First-principles data

Within HSE06, Hg2MgCs2S4 in Ibam is found to have a calculated bandgap of 3.45 eV.

Within HSE06, AlIn5Ba6K6P12 in P2_12_12 is found to have a calculated bandgap of 1.68 eV.

Within HSE06, Si39C41 in I-4 is found to have a calculated bandgap of 2.22 eV.

Within HSE06, AlAgI4 in Pnma is found to have a calculated bandgap of 3.77 eV.

V4O5 in I4/m was studied in HSE06, where its calculated bandgap equals 1.69 eV.

SrBa5O6 in C2/m was studied in HSE06, where its calculated bandgap equals 3.48 eV.

Within DD-r2SCANH with spin-orbit coupling, InSiAsO6 in P312 is found to have a calculated bandgap of 6.14 eV.

Within HSE06, NaPO3 in I41/a is found to have a calculated bandgap of 7.29 eV.

Within r2SCAN, PdCd15Te15 in Pmn2_1 is found to have a calculated bandgap of 0.56 eV.

Within HSE06, InAlB2O6 in R-3 is found to have a calculated bandgap of 6.00 eV.

Within r2SCAN+rVV10, AlScSr4O6Cl2 in Pmma is found to have a calculated bandgap of 4.38 eV.

praseodymium titanate (Pr2Ti2O7) in Fd-3m was studied in HSE06 (remark: 4f levels left out), where its calculated bandgap equals 4.49 eV.

Within r2SCAN, Pt2NiCo5 in P2/m is found to have a calculated bandgap of 0.00 eV.

Mg4Cs2SiF14 in C2/m was studied in HSE06, where its calculated bandgap equals 9.26 eV.

Within DD-RSH-CAM, Be3BN3 in P6_3/mmc is found to have a calculated bandgap of 4.94 eV.

Al12O17 in Cmcm was studied in HSE06, where its calculated bandgap equals 3.14 eV.